Relaxed structures from a DFT study of interstitial H in amorphous In-Sn oxide (In:Sn = 1:1)

They can include metastable forms and reference structures, such as a clean host or a free molecule. Learned potentials proposed many of the starting structures, and made any amorphous part.

A periodic cell (HIn28O98Sn28, charge +1), relaxed in r2SCAN:
155
Lattice="12.5843 0 0 0 12.5843 0 0 0 12.5843" pbc="T T T"
Sn 2.772 5.135 0.114
O 10.158 11.606 0.104
O 7.045 4.566 0.224
Sn 10.523 7.403 0.194
O 8.589 1.846 0.306
In 11.983 10.487 0.307
O 1.433 10.573 0.746
In 9.036 4.045 0.774
Sn 10.465 0.874 0.941
O 11.787 3.136 0.943
O 2.113 3.374 0.967
In 8.636 10.567 1.047
O 5.135 2.859 1.076
O 6.506 7.373 1.134
Sn 6.634 1.401 1.168
In 4.44 7.775 1.168
O 12.31 0.109 1.312
O 1.25 5.837 1.269
O 9.155 8.507 1.29
O 9.911 5.874 1.36
O 11.862 8.376 1.484
O 4.73 10.932 1.481
O 7.317 12.145 1.499
O 2.439 0.316 1.599
O 4.227 5.586 1.753
In 3.449 2.059 1.859
Sn 6.059 4.485 2.002
Sn 2.873 10.712 2.108
Sn 0.53 4.056 2.183
O 2.889 8.682 2.155
In 1.013 7.639 2.412
O 7.156 9.719 2.374
O 7.256 2.839 2.508
O 9.807 3.611 2.65
Sn 7.758 7.808 2.706
O 10.141 10.775 2.68
O 9.74 0.904 2.783
O 5.474 0.773 2.925
O 7.379 5.728 3.016
Sn 6.201 11.352 3.051
In 0.707 0.278 3.156
O 12.128 5.379 3.303
In 10.729 8.927 3.311
Sn 10.168 5.406 3.426
O 0.549 2.349 3.468
O 2.219 4.27 3.535
O 9.555 7.301 3.704
O 2.121 11.397 3.791
O 3.243 1.869 3.919
O 5.131 4.124 3.883
Sn 3.589 5.658 3.891
O 0.111 9.137 3.905
In 8.681 2.533 4.058
O 1.948 6.857 4.053
O 4.918 7.086 4.063
O 4.773 10.429 4.178
Sn 9.938 12.051 4.229
O 7.727 11.754 4.434
Sn 5.114 2.043 4.591
O 7.232 8.116 4.63
O 11.981 12.55 4.736
Sn 1.832 2.889 4.942
O 9.211 4.471 5.008
In 6.627 6.111 4.973
O 10.474 10.286 5.326
O 9.516 1.105 5.37
O 6.915 1.929 5.397
O 11.794 6.873 5.473
In 5.42 8.848 5.455
In 3.238 11.165 5.598
O 4.623 0.25 5.727
Sn 1.125 6.258 5.789
Sn 12.544 9.559 5.83
O 0.68 4.215 5.894
O 3.108 5.55 5.951
O 1.929 1.33 6.268
O 1.143 11.098 6.302
In 6.805 12.391 6.268
O 4.329 2.849 6.402
O 6.835 4.707 6.418
O 1.317 8.187 6.445
Sn 0.195 0.303 6.71
O 8.976 6.866 6.781
O 5.807 7.126 6.796
O 3.763 9.424 6.771
O 6.207 10.451 6.844
O 11.723 2.116 7.014
Sn 8.774 4.789 6.984
Sn 10.949 6.898 7.241
Sn 9.756 1.264 7.339
In 9.716 10.47 7.326
O 10.711 4.854 7.448
O 11.319 8.94 7.415
O 11.04 12.186 7.415
Sn 3.791 1.199 7.469
In 6.357 3.009 7.518
O 8.511 2.86 7.569
In 4.401 5.7 7.569
O 8.453 12.221 7.579
Sn 12.504 3.824 7.763
O 0.418 5.959 7.899
O 5.874 1.027 7.973
O 3.462 11.845 7.963
In 7.394 7.537 8.18
In 2.102 8.486 8.303
O 1.803 3.418 8.407
Sn 4.929 10.225 8.376
O 8.456 9.311 8.51
O 0.737 0.37 8.7
O 5.248 4.289 8.802
O 0.645 10.065 8.76
O 8.119 5.552 8.892
O 3.238 6.797 8.869
O 5.868 8.604 9.204
O 10.193 1.535 9.264
O 10.907 7.156 9.262
O 3.791 1.635 9.493
In 1.989 11.46 9.52
O 3.352 9.63 9.581
O 10.405 10.722 9.566
O 11.855 4.221 9.683
Sn 11.715 9.112 9.672
In 11.519 12.55 9.802
In 8.141 10.841 9.908
O 5.822 11.324 9.893
O 0.828 7.89 10.044
In 5.926 0.907 10.106
Sn 0.24 6.037 10.054
Sn 2.587 3.107 10.178
O 7.074 2.717 10.3
In 9.678 5.619 10.251
In 4.272 7.743 10.421
O 7.995 0.198 10.549
Sn 8.93 1.941 10.8
In 6.043 4.484 10.817
O 6.052 6.564 10.864
O 1.454 4.757 11.081
O 0.245 11.593 11.138
O 1.248 1.977 11.196
O 9.644 3.806 11.314
O 3.961 4.048 11.36
O 3.068 11.662 11.435
In 12.072 3.235 11.518
O 8.863 7.142 11.499
O 10.915 1.381 11.604
O 11.443 6.002 11.588
O 11.198 8.986 11.616
O 7.604 9.94 11.778
H 2.638 10.88 11.848
Sn 7.067 7.97 11.877
O 5.132 8.947 12.03
In 5.323 11.056 12.016
O 3.321 6.954 12.137
O 5.582 0.581 12.172
In 1.361 0.267 12.411

A periodic cell (HIn28O98Sn28, charge +1), relaxed in HSE06:
155
Lattice="12.5843 0 0 0 12.5843 0 0 0 12.5843" pbc="T T T"
Sn 2.778 5.145 0.107
O 10.141 11.567 0.135
O 7.01 4.551 0.239
Sn 10.52 7.4 0.2
O 8.559 1.826 0.305
In 11.979 10.486 0.273
In 9.002 4.05 0.745
O 1.412 10.581 0.741
Sn 10.413 0.826 0.941
O 11.83 3.209 0.935
O 2.141 3.406 0.981
O 5.122 2.826 1.094
O 6.497 7.396 1.14
In 8.61 10.543 1.065
Sn 6.614 1.38 1.177
In 4.434 7.773 1.154
O 12.278 0.122 1.316
O 1.281 5.858 1.282
O 9.897 5.866 1.339
O 9.142 8.492 1.29
O 11.854 8.36 1.497
O 4.702 10.943 1.475
O 7.318 12.142 1.521
O 2.408 0.333 1.579
O 4.233 5.587 1.762
In 3.426 2.061 1.87
Sn 6.041 4.458 2.016
O 2.881 8.692 2.127
Sn 2.853 10.719 2.088
Sn 0.551 4.084 2.177
In 1.016 7.643 2.426
O 7.147 9.711 2.389
O 7.224 2.81 2.524
O 9.755 3.607 2.608
Sn 7.755 7.799 2.705
O 10.098 10.753 2.719
O 9.746 0.889 2.788
O 5.467 0.751 2.941
O 7.349 5.727 3.009
In 0.683 0.281 3.148
Sn 6.204 11.349 3.059
O 12.107 5.365 3.291
In 10.729 8.919 3.316
O 0.567 2.351 3.446
Sn 10.157 5.385 3.384
O 2.209 4.279 3.557
O 9.561 7.284 3.675
O 2.126 11.412 3.768
O 3.245 1.887 3.924
O 5.111 4.11 3.879
Sn 3.585 5.651 3.898
O 0.097 9.126 3.925
In 8.68 2.527 4.045
O 1.945 6.847 4.061
O 4.902 7.073 4.095
O 4.793 10.429 4.184
Sn 9.93 12.047 4.246
O 7.722 11.758 4.44
Sn 5.11 2.029 4.593
O 7.224 8.102 4.617
O 11.983 12.572 4.739
Sn 1.811 2.88 4.933
O 9.255 4.452 4.985
In 6.611 6.115 4.963
O 9.53 1.117 5.363
O 6.906 1.919 5.39
O 10.492 10.311 5.354
O 11.842 6.894 5.505
In 5.436 8.857 5.46
In 3.242 11.163 5.579
O 4.612 0.244 5.737
Sn 1.153 6.263 5.813
Sn 12.556 9.538 5.845
O 0.714 4.221 5.916
O 3.125 5.568 5.965
O 1.924 1.346 6.271
O 1.137 11.095 6.287
In 6.812 12.393 6.269
O 4.353 2.829 6.406
O 6.881 4.707 6.377
O 1.342 8.188 6.475
Sn 0.202 0.304 6.703
O 9.012 6.869 6.762
O 5.834 7.128 6.794
O 3.784 9.449 6.753
O 6.209 10.468 6.85
O 11.732 2.119 7.036
Sn 8.803 4.798 6.954
Sn 10.967 6.896 7.246
Sn 9.764 1.28 7.335
In 9.735 10.49 7.339
O 10.73 4.859 7.436
O 11.336 8.94 7.418
O 11.053 12.206 7.43
Sn 3.811 1.196 7.474
In 6.369 3.021 7.482
O 8.478 12.242 7.535
O 8.527 2.876 7.552
In 4.42 5.73 7.574
Sn 12.51 3.83 7.768
O 0.424 5.951 7.92
O 5.885 1.046 7.976
O 3.475 11.857 7.984
In 7.424 7.548 8.158
In 2.099 8.477 8.339
O 1.781 3.423 8.437
Sn 4.933 10.225 8.367
O 8.452 9.338 8.493
O 0.742 0.347 8.69
O 5.309 4.326 8.774
O 0.657 10.053 8.802
O 8.164 5.583 8.858
O 3.272 6.819 8.873
O 5.879 8.603 9.176
O 10.184 1.515 9.274
O 10.904 7.163 9.253
O 3.794 1.666 9.479
In 1.997 11.46 9.51
O 3.368 9.629 9.568
O 10.419 10.699 9.565
O 11.857 4.216 9.692
Sn 11.717 9.091 9.671
In 11.518 12.534 9.758
In 8.14 10.812 9.934
O 5.806 11.316 9.901
O 0.816 7.867 10.04
In 5.95 0.897 10.099
Sn 0.234 6.021 10.062
Sn 2.573 3.106 10.187
O 7.072 2.707 10.332
In 9.674 5.627 10.253
In 4.314 7.75 10.414
O 8.007 0.185 10.512
Sn 8.924 1.928 10.807
In 6.028 4.476 10.814
O 6.077 6.563 10.872
O 1.466 4.777 11.082
O 0.213 11.63 11.146
O 1.236 1.999 11.21
O 9.619 3.806 11.305
O 3.953 4.051 11.346
O 3.015 11.647 11.439
In 12.047 3.232 11.523
O 8.868 7.131 11.512
O 10.88 1.392 11.641
O 11.43 6.016 11.574
O 11.22 8.969 11.616
O 7.646 9.894 11.773
Sn 7.08 7.959 11.895
H 2.553 10.9 11.878
O 5.146 8.954 12.025
In 5.226 11.063 11.995
O 3.361 6.941 12.123
O 5.601 0.556 12.16
In 1.311 0.298 12.415

A periodic cell (HIn28O98Sn28, charge +1), relaxed in r2SCAN:
155
Lattice="12.5843 0 0 0 12.5843 0 0 0 12.5843" pbc="T T T"
Sn 2.757 5.118 0.111
O 7.004 4.551 0.191
Sn 10.493 7.382 0.204
O 10.08 11.643 0.156
O 8.559 1.841 0.27
In 8.987 4.023 0.726
In 11.796 10.472 0.668
Sn 10.445 0.917 0.929
O 11.766 3.133 0.929
O 2.093 3.365 0.976
In 8.563 10.546 1.006
O 1.267 10.602 0.95
Sn 6.597 1.389 1.128
O 5.099 2.862 1.053
O 6.477 7.365 1.11
In 4.423 7.792 1.12
O 12.281 0.166 1.329
O 1.238 5.832 1.274
O 9.863 5.837 1.332
O 9.11 8.482 1.277
O 4.653 10.927 1.444
O 7.318 12.162 1.51
O 11.798 8.296 1.57
O 2.428 0.299 1.685
O 4.205 5.585 1.734
In 3.433 2.049 1.863
Sn 6.033 4.481 1.975
O 2.869 8.654 2.138
Sn 0.506 4.052 2.181
Sn 2.833 10.681 2.173
In 0.999 7.623 2.426
O 7.128 9.71 2.362
O 7.22 2.825 2.479
O 9.777 3.547 2.584
O 10.271 10.693 2.64
Sn 7.744 7.789 2.677
O 9.73 0.859 2.777
O 5.441 0.78 2.887
O 7.377 5.708 2.978
Sn 6.178 11.361 3.006
In 0.702 0.275 3.162
O 12.084 5.362 3.313
Sn 10.12 5.347 3.354
In 10.737 8.848 3.44
O 0.537 2.353 3.486
O 2.194 4.299 3.531
O 9.536 7.24 3.696
O 3.265 1.931 3.933
O 5.142 4.169 3.878
Sn 3.567 5.68 3.871
O 0.157 9.187 3.889
O 2.117 11.398 3.868
In 8.679 2.472 4.014
O 4.907 7.098 4.023
O 1.933 6.883 4.095
O 4.767 10.436 4.132
Sn 9.96 11.999 4.197
O 7.76 11.725 4.382
Sn 5.157 2.078 4.558
O 7.24 8.077 4.602
O 12.006 12.493 4.754
Sn 1.823 2.913 4.939
In 6.582 6.072 4.928
O 9.238 4.416 4.954
O 9.554 1.062 5.342
O 6.966 1.92 5.335
O 10.48 10.225 5.335
In 5.452 8.853 5.396
O 11.902 7.117 5.53
In 3.274 11.175 5.614
O 4.689 0.28 5.665
Sn 0.019 9.492 5.833
O 0.712 4.266 5.913
Sn 1.197 6.311 5.878
O 3.146 5.566 5.957
In 6.856 12.405 6.214
O 1.951 1.343 6.266
O 4.406 2.892 6.378
O 6.884 4.702 6.384
O 1.15 11.043 6.435
O 1.439 8.233 6.555
Sn 0.227 0.283 6.714
O 9.042 6.891 6.73
O 3.849 9.433 6.719
O 5.831 7.12 6.759
O 6.295 10.45 6.788
Sn 8.825 4.802 6.91
O 11.755 2.107 6.989
Sn 9.777 1.265 7.303
O 10.768 4.888 7.347
Sn 10.985 6.942 7.269
In 9.745 10.475 7.336
Sn 3.871 1.238 7.393
O 11.073 12.182 7.443
O 8.561 2.879 7.528
O 11.434 8.997 7.527
O 8.484 12.227 7.54
In 6.412 3.057 7.568
In 4.408 5.766 7.589
Sn 12.503 3.824 7.752
O 3.552 11.868 7.824
O 5.924 1.057 7.943
O 0.415 5.993 7.921
In 7.441 7.522 8.119
Sn 5.013 10.178 8.303
O 1.779 3.44 8.436
In 2.024 8.561 8.476
O 8.486 9.298 8.487
O 0.753 0.374 8.73
O 5.261 4.339 8.795
O 8.162 5.548 8.817
O 3.218 6.849 8.883
O 10.204 1.549 9.229
O 5.916 8.568 9.165
O 0.675 10.191 9.237
O 10.854 7.16 9.281
O 3.779 1.614 9.417
In 2.235 11.637 9.445
O 3.433 9.69 9.542
O 10.372 10.726 9.594
O 11.815 4.213 9.665
Sn 11.627 9.091 9.766
In 11.501 12.541 9.752
In 8.108 10.809 9.91
O 5.799 11.301 9.864
In 5.942 0.877 10.08
Sn 0.226 5.995 10.083
O 0.756 7.861 10.085
O 7.066 2.719 10.238
Sn 2.55 3.023 10.193
In 9.66 5.59 10.24
In 4.312 7.747 10.408
O 7.995 0.192 10.491
Sn 8.925 1.927 10.76
In 5.998 4.462 10.82
O 6.052 6.549 10.858
H 0.47 10.858 10.861
O 1.41 4.699 11.107
O 1.222 1.896 11.22
O 9.626 3.784 11.288
O 3.922 4.011 11.338
O 12.579 11.57 11.345
O 2.992 11.89 11.339
In 12.08 3.189 11.505
O 8.854 7.075 11.505
O 10.892 1.362 11.571
O 11.427 5.989 11.594
O 11.181 9.013 11.727
O 7.734 9.835 11.721
Sn 7.077 7.955 11.861
In 4.886 11.11 11.907
O 5.133 8.979 11.992
O 5.56 0.573 12.135
O 3.317 6.929 12.102
In 1.418 0.138 12.463

A periodic cell (HIn28O98Sn28, charge +1), relaxed in HSE06:
155
Lattice="12.5843 0 0 0 12.5843 0 0 0 12.5843" pbc="T T T"
Sn 2.767 5.13 0.11
O 6.978 4.543 0.206
Sn 10.487 7.381 0.217
O 10.068 11.603 0.168
O 8.537 1.824 0.27
In 8.964 4.026 0.711
In 11.791 10.455 0.654
Sn 10.399 0.866 0.923
O 11.805 3.213 0.925
O 2.121 3.402 0.992
In 8.543 10.529 1.012
O 1.244 10.626 0.953
Sn 6.58 1.376 1.132
O 5.088 2.835 1.072
O 6.461 7.401 1.121
In 4.408 7.798 1.106
O 12.254 0.179 1.317
O 9.85 5.836 1.324
O 1.27 5.856 1.29
O 9.091 8.474 1.268
O 4.632 10.935 1.434
O 7.31 12.155 1.509
O 11.793 8.3 1.586
O 2.405 0.317 1.663
O 4.211 5.587 1.744
In 3.411 2.055 1.873
Sn 6.019 4.461 1.986
O 2.854 8.668 2.115
Sn 0.529 4.081 2.177
Sn 2.82 10.692 2.152
O 7.141 9.714 2.383
O 7.201 2.807 2.482
In 0.997 7.622 2.453
O 9.74 3.557 2.561
Sn 7.743 7.785 2.676
O 10.26 10.695 2.661
O 9.728 0.853 2.774
O 5.445 0.764 2.899
O 7.347 5.715 2.972
Sn 6.188 11.364 3.012
In 0.681 0.28 3.14
Sn 10.123 5.342 3.333
O 12.075 5.361 3.298
O 0.557 2.358 3.462
In 10.731 8.865 3.46
O 2.186 4.308 3.559
O 9.546 7.24 3.667
O 2.127 11.413 3.842
O 3.268 1.947 3.935
O 5.127 4.152 3.871
Sn 3.568 5.672 3.883
O 0.142 9.158 3.93
In 8.677 2.478 4.005
O 1.936 6.874 4.112
O 4.896 7.084 4.057
O 4.793 10.442 4.131
Sn 9.957 12.007 4.206
O 7.761 11.74 4.382
Sn 5.152 2.065 4.556
O 7.235 8.069 4.589
O 12.009 12.523 4.746
Sn 1.805 2.901 4.932
O 9.273 4.414 4.943
In 6.577 6.08 4.922
O 9.57 1.084 5.332
O 6.958 1.917 5.324
O 10.481 10.25 5.344
In 5.469 8.864 5.391
O 11.939 7.096 5.571
In 3.283 11.179 5.591
O 4.683 0.279 5.67
O 0.743 4.262 5.942
Sn 1.221 6.303 5.903
Sn 0.036 9.467 5.865
O 3.162 5.58 5.977
In 6.859 12.408 6.21
O 1.942 1.355 6.268
O 4.423 2.873 6.378
O 6.921 4.705 6.351
O 1.142 11.044 6.409
O 1.451 8.219 6.602
Sn 0.227 0.283 6.703
O 9.074 6.89 6.721
O 3.872 9.457 6.682
O 5.858 7.124 6.758
O 6.295 10.467 6.791
Sn 8.847 4.809 6.894
O 11.76 2.106 7.015
Sn 9.78 1.278 7.296
Sn 11 6.929 7.285
In 9.755 10.487 7.336
Sn 3.885 1.234 7.397
O 10.778 4.884 7.365
O 11.075 12.195 7.438
O 8.568 2.891 7.514
In 6.415 3.065 7.523
O 11.438 8.991 7.521
O 8.502 12.243 7.498
In 4.433 5.795 7.594
Sn 12.507 3.822 7.768
O 3.55 11.875 7.824
O 5.931 1.074 7.943
O 0.417 5.976 7.955
In 7.466 7.534 8.101
Sn 5.01 10.175 8.286
O 1.758 3.433 8.473
In 2.007 8.518 8.53
O 8.474 9.325 8.466
O 0.745 0.333 8.718
O 5.318 4.369 8.771
O 8.197 5.579 8.794
O 3.252 6.854 8.898
O 5.918 8.567 9.134
O 10.185 1.522 9.237
O 10.84 7.173 9.279
O 0.674 10.158 9.271
O 3.786 1.641 9.405
In 2.23 11.608 9.423
O 3.433 9.681 9.51
O 10.379 10.703 9.585
O 11.823 4.191 9.689
In 11.488 12.524 9.716
Sn 11.621 9.072 9.776
In 8.096 10.792 9.917
O 5.787 11.295 9.856
In 5.958 0.869 10.07
Sn 0.214 5.967 10.104
O 0.734 7.828 10.101
Sn 2.551 3.02 10.205
O 7.059 2.707 10.273
In 9.647 5.601 10.252
In 4.353 7.754 10.403
O 8.004 0.181 10.463
Sn 8.915 1.922 10.768
In 5.992 4.459 10.815
H 0.438 10.879 10.834
O 6.075 6.551 10.868
O 1.421 4.712 11.119
O 1.235 1.903 11.238
O 9.584 3.789 11.282
O 3.92 4.019 11.329
O 12.555 11.585 11.328
O 2.965 11.872 11.32
In 12.088 3.166 11.52
O 8.852 7.075 11.52
O 10.862 1.378 11.6
O 11.405 6.006 11.586
O 11.185 9 11.733
O 7.743 9.814 11.716
Sn 7.084 7.947 11.883
In 4.859 11.118 11.897
O 5.135 8.988 11.985
O 5.576 0.555 12.122
O 3.351 6.92 12.091
In 1.401 0.127 12.449

A periodic cell (HIn28O98Sn28, charge -1), relaxed in r2SCAN:
155
Lattice="12.5843 0 0 0 12.5843 0 0 0 12.5843" pbc="T T T"
Sn 10.403 7.378 0.11
O 6.972 4.51 0.211
Sn 2.866 4.859 0.177
O 8.533 1.898 0.285
O 10.083 11.662 0.333
In 8.982 4.083 0.647
O 1.071 10.402 0.921
In 8.493 10.489 0.932
Sn 10.502 0.947 0.99
O 11.818 2.911 1.039
In 4.308 7.704 0.968
O 8.727 8.308 0.976
Sn 6.637 1.383 1.122
O 5.106 2.822 1.085
O 2.208 3.123 1.125
O 6.333 7.291 1.11
O 1.286 5.573 1.225
O 9.908 5.813 1.27
In 11.567 10.286 1.262
O 12.232 0.025 1.529
O 11.696 8.114 1.48
O 4.502 10.832 1.455
O 7.231 12.104 1.467
O 4.203 5.509 1.736
O 2.318 0.044 1.758
In 3.54 1.692 1.821
Sn 6.034 4.431 2.011
O 2.697 8.489 1.952
Sn 2.659 10.484 2.148
Sn 0.623 3.843 2.278
In 0.759 7.329 2.286
O 7.048 9.701 2.37
O 7.116 2.735 2.645
O 9.681 3.602 2.559
Sn 7.647 7.774 2.642
O 9.934 10.427 2.741
O 5.321 0.734 2.81
O 9.612 0.873 2.765
Sn 5.984 11.315 2.909
O 7.367 5.676 2.974
O 12.165 5.311 3.18
In 0.737 0.292 3.301
Sn 10.206 5.401 3.287
O 9.502 7.268 3.493
O 2.22 4.296 3.642
O 0.598 2.316 3.743
O 12.333 9.33 3.654
Sn 3.579 5.728 3.826
O 3.276 1.878 3.896
O 5.158 4.218 3.938
O 1.908 6.875 3.877
O 4.94 7.132 3.991
O 2.014 11.061 3.969
Sn 9.387 11.928 4.046
In 8.699 2.572 4.093
O 4.713 10.386 4.177
O 7.366 11.989 4.287
Sn 5.162 2.111 4.54
In 10.446 8.779 4.458
O 7.286 8.061 4.606
In 6.571 6.051 4.926
O 9.534 4.462 4.971
O 12.267 12.117 4.951
Sn 2.076 2.98 5.147
O 9.562 1.035 5.285
O 11.714 6.893 5.32
Sn 0.489 10.072 5.313
O 9.456 10.441 5.341
O 6.929 2.059 5.445
In 5.508 8.84 5.435
Sn 1.103 6.42 5.646
O 4.722 0.364 5.718
In 3.458 11.216 5.72
O 3.149 5.751 5.868
O 1.531 8.477 5.928
O 0.825 4.325 6.058
O 4.065 2.962 6.245
O 7.167 4.751 6.346
In 6.843 12.487 6.311
O 2.017 1.34 6.36
O 11.433 9.296 6.533
O 1.502 11.185 6.627
O 9.286 7.142 6.729
Sn 0.348 0.317 6.849
O 5.911 7.097 6.757
O 3.889 9.372 6.776
O 6.199 10.545 6.776
Sn 9.117 5.039 6.86
O 11.836 2.154 7.024
Sn 9.875 1.307 7.263
Sn 11.299 7.34 7.289
In 9.861 10.567 7.391
Sn 3.883 1.295 7.477
O 8.856 3.048 7.453
In 4.416 5.73 7.506
O 11.144 12.258 7.459
O 11 5.212 7.583
O 0.67 6.689 7.632
O 8.501 12.375 7.576
In 6.754 3.165 7.673
O 5.946 1.242 7.949
Sn 12.564 3.865 7.868
In 2.131 8.457 7.945
O 3.663 11.899 7.974
In 7.561 7.591 8.123
O 8.453 9.448 8.435
Sn 5.01 10.214 8.37
O 1.824 3.406 8.533
O 5.404 4.394 8.706
O 8.408 5.654 8.746
O 0.836 0.328 8.811
O 3.272 6.858 8.774
O 0.664 9.727 8.833
O 5.946 8.573 9.124
O 10.209 1.558 9.237
O 11.112 7.718 9.269
O 3.862 1.663 9.485
O 3.377 9.569 9.454
In 2.02 11.283 9.515
O 10.396 10.834 9.589
O 11.854 4.155 9.723
In 11.553 0.062 9.851
In 8.152 10.86 9.935
O 5.822 11.339 9.894
In 10.084 5.607 10.025
In 5.928 0.912 10.108
O 7.119 2.77 10.146
Sn 2.475 2.845 10.317
In 4.327 7.73 10.333
Sn 11.831 9.47 10.271
Sn 0.749 6.335 10.483
O 7.976 0.239 10.572
Sn 8.961 1.965 10.767
In 6.001 4.478 10.802
O 6.066 6.552 10.872
O 0.117 11.322 10.995
O 1.153 1.674 11.317
O 9.684 3.821 11.263
O 3.985 3.869 11.326
O 1.411 4.37 11.341
O 8.889 6.929 11.329
O 0.768 8.436 11.296
O 2.946 11.734 11.365
O 10.883 1.35 11.616
In 12.118 3.19 11.574
O 11.533 6.097 11.554
O 7.594 9.844 11.675
Sn 7.191 7.872 11.931
O 10.751 9.241 11.948
In 4.862 11.065 11.894
O 3.277 6.691 11.979
O 5.036 8.94 11.956
H 1.034 8.894 12.115
O 5.494 0.572 12.167
In 1.244 12.38 12.454

A periodic cell (HIn28O98Sn28, charge -1), relaxed in HSE06:
155
Lattice="12.5843 0 0 0 12.5843 0 0 0 12.5843" pbc="T T T"
Sn 10.409 7.371 0.119
O 6.947 4.508 0.219
Sn 2.868 4.859 0.183
O 8.519 1.875 0.267
O 10.057 11.641 0.32
In 8.953 4.072 0.649
O 1.05 10.415 0.935
In 8.473 10.483 0.945
Sn 10.472 0.913 0.966
O 11.847 2.926 1.032
In 4.297 7.707 0.951
O 8.733 8.303 0.989
Sn 6.624 1.374 1.118
O 5.096 2.792 1.096
O 2.228 3.14 1.15
O 6.324 7.338 1.111
O 1.304 5.572 1.241
In 11.55 10.27 1.245
O 9.882 5.809 1.264
O 12.209 0.031 1.513
O 11.713 8.101 1.483
O 4.477 10.858 1.47
O 7.211 12.102 1.472
O 4.207 5.503 1.749
O 2.292 0.057 1.754
In 3.525 1.692 1.852
O 2.699 8.496 1.948
Sn 6.018 4.408 2.016
Sn 2.64 10.485 2.142
Sn 0.629 3.844 2.277
In 0.769 7.311 2.298
O 7.052 9.707 2.381
O 9.675 3.606 2.548
O 7.143 2.739 2.595
Sn 7.646 7.775 2.641
O 9.608 0.86 2.744
O 9.937 10.444 2.725
O 5.322 0.74 2.829
Sn 5.977 11.317 2.912
O 7.328 5.688 2.965
O 12.152 5.304 3.158
In 0.712 0.295 3.282
Sn 10.203 5.396 3.268
O 9.502 7.261 3.502
O 0.605 2.315 3.734
O 2.216 4.288 3.668
O 12.325 9.333 3.676
Sn 3.582 5.705 3.844
O 3.261 1.865 3.914
O 5.145 4.178 3.925
O 1.91 6.852 3.889
O 4.934 7.097 4.043
O 2.025 11.047 3.959
Sn 9.373 11.928 4.033
In 8.695 2.571 4.07
O 4.742 10.388 4.197
O 7.367 11.972 4.287
In 10.46 8.766 4.463
Sn 5.135 2.1 4.559
O 7.276 8.059 4.591
In 6.587 6.057 4.928
O 9.524 4.475 4.953
O 12.305 12.125 4.952
Sn 2.058 2.968 5.156
O 9.572 1.047 5.256
O 11.749 6.895 5.34
Sn 0.497 10.069 5.318
O 9.494 10.446 5.32
O 6.917 2.053 5.411
In 5.522 8.845 5.445
O 4.711 0.355 5.728
Sn 1.125 6.422 5.67
In 3.463 11.204 5.717
O 3.162 5.75 5.887
O 1.546 8.484 5.936
O 0.845 4.322 6.09
O 4.051 2.936 6.243
O 7.188 4.765 6.344
In 6.833 12.494 6.299
O 2.003 1.354 6.389
O 11.439 9.296 6.534
O 1.511 11.189 6.612
O 9.313 7.139 6.731
Sn 0.348 0.309 6.847
O 5.947 7.112 6.763
O 3.906 9.381 6.775
O 6.194 10.562 6.787
Sn 9.14 5.044 6.852
O 11.834 2.148 7.035
Sn 9.874 1.31 7.242
Sn 11.318 7.343 7.294
O 8.858 3.052 7.436
In 9.859 10.576 7.373
O 11.138 12.263 7.437
Sn 3.883 1.29 7.479
In 4.44 5.782 7.514
O 8.508 12.39 7.517
O 11.021 5.207 7.578
O 0.685 6.714 7.638
In 6.761 3.184 7.671
O 5.946 1.269 7.938
Sn 12.554 3.848 7.884
In 2.138 8.472 7.95
O 3.663 11.908 7.984
In 7.589 7.604 8.12
O 8.449 9.472 8.42
Sn 5.016 10.219 8.372
O 1.793 3.406 8.572
O 5.433 4.435 8.695
O 8.446 5.676 8.735
O 0.811 0.299 8.807
O 3.298 6.896 8.776
O 0.684 9.734 8.85
O 5.956 8.578 9.113
O 10.184 1.532 9.227
O 11.121 7.743 9.256
O 3.389 9.584 9.444
O 3.865 1.685 9.473
In 2.022 11.287 9.513
O 10.4 10.82 9.578
O 11.821 4.114 9.736
In 11.532 0.048 9.832
O 5.815 11.337 9.9
In 10.079 5.585 10.048
In 8.161 10.839 9.953
In 5.94 0.903 10.093
O 7.107 2.767 10.153
Sn 2.485 2.851 10.327
In 4.346 7.755 10.337
Sn 11.838 9.469 10.267
O 7.985 0.234 10.525
Sn 0.747 6.339 10.481
Sn 8.953 1.963 10.759
In 5.992 4.484 10.803
O 6.072 6.563 10.89
O 0.091 11.334 10.999
O 1.18 1.672 11.324
O 9.63 3.818 11.266
O 3.987 3.875 11.332
O 8.896 6.931 11.343
O 0.77 8.449 11.293
O 1.422 4.357 11.356
O 2.92 11.73 11.367
O 11.521 6.11 11.546
O 10.872 1.358 11.615
In 12.151 3.165 11.582
O 7.611 9.81 11.676
Sn 7.211 7.855 11.946
In 4.828 11.08 11.894
O 3.303 6.676 11.981
O 4.998 8.969 11.96
O 10.773 9.223 11.951
O 5.519 0.557 12.147
H 1.006 8.901 12.119
In 1.226 12.376 12.451
